DFT results

crystal & space group & case & method & atomic volume [Å^3/atom] \\
\hline
C1 Li6 Se1 & P-6m2, no. 187 & - & DFT (r2SCAN) & 13 \\
Co2 F1 P1 & R-3m, no. 166 & external pressure of 6 GPa & PET-OMAD-S (machine-learned potential) & 10 \\
Mn2OSe & P-6m2 & at 6 GPa & PET-OMat-S (machine-learned potential) & 16 \\
Hf3 N4 Ti1 & Pm-3m, no. 221 & - & DFT (r2SCAN) & 11 \\
Cd2 Ge1 Hf1 Li4 S8 & Pm, no. 6 & external pressure of 0.5 GPa & DFT (r2SCAN) & 22 \\
TiNbN2 & P4/mmm & - & PET-MAD-S 1.6 (machine-learned potential) & 10 \\
Zn2SnGeO6 & R3 & - & PET-OMAD-S (machine-learned potential) & 11 \\
Hf2Zr2N3 & R3m & -0.75% biaxial strain in the (10-10) plane & PET-OMAD-S (machine-learned potential) & 13 \\
Cd2 Se1 Te1 & R3m, no. 160 & biaxially strained by -2.4% in the (0001) plane & bond-order (force field) & 30 \\
TiPdSi2 & Pmc21 & +0.5% biaxial strain in the (100) plane & PET-OMat-S (machine-learned potential) & 15 \\
Hf1 Pt1 Se4 & P2/m, no. 10 & +1% uniaxial deformation along [001] & PBE+D3(BJ) & 23 \\
Au1 Cu1 Pd1 Sn1 & P3m1, no. 156 & - & PET-OMat-S (machine-learned potential) & 19 \\